DFT results

Tl2Co(SeO4)2·6H2O [P21/c]
functional: r2SCAN+U
H 1s orbital occupancy per atom: 0.4
normalized first moment of the occupied H 1s projected density of states about the VBM: -7.52 eV
Se 4p orbital occupancy per atom: 1.4
normalized first moment of the occupied Se 4p projected density of states about the VBM: -5.89 eV
O 2p orbital occupancy per atom: 4.9
normalized first moment of the occupied O 2p projected density of states about the VBM: -3.58 eV

C26H30N8O6S2 [P-1]
functional: r2SCAN+rVV10
C 2p orbital occupancy per atom: 2.8
normalized first moment of the occupied C 2p projected density of states about the VBM: -4.75 eV
H 1s orbital occupancy per atom: 0.6
normalized first moment of the occupied H 1s projected density of states about the VBM: -6.60 eV
O 2p orbital occupancy per atom: 4.9
normalized first moment of the occupied O 2p projected density of states about the VBM: -3.73 eV